With LAK on r2SCAN geometries, we obtain for a Ga atom (bonded to 4 O; 3.39 Å from the defect) at interstitial H (charge -1; as a hydroxyl; nearest metals Ga at 2.5 Å, Ga at 2.6 Å, Ga at 2.8 Å, Ga at 3.0 Å and Ga at 3.2 Å) in amorphous InGaO_x (In/Ga = 1/5) (remark: such values missed their lab check; a learned potential made the glass; metals trap two of the electrons, and in HSE06 such forms are almost never as stable as charge +1; includes a lasting rearrangement of the glass) a quadrupole coupling C_Q of ⁷¹Ga of -15.4 MHz. Calculations on a C atom (in C6H19N3OTa; bonded to 3 H and N; one of 6 alike) of the adsorbed product of the step O-Ta(NMe2)4* + H2O → O-Ta(NMe2)3(OH)* + HNMe2 (earlier: Ta(NMe2)5 binds at O-H and loses NMe2 as HNMe2) on amorphous Ta2O5 with 4.7 OH per nm² (coverage 0.79 per nm²) with HSE06 ΔSCF on r2SCAN+rVV10 geometries (remark: not checked against measurements; one small patch, and a learned potential made the glass; the surface is metastable, as it has a lower form; the product may have lower forms) yield a core-level C 1s binding-energy shift (relative to C bonded to 3 H and N in gaseous Ta(NMe2)5) of -0.36 eV.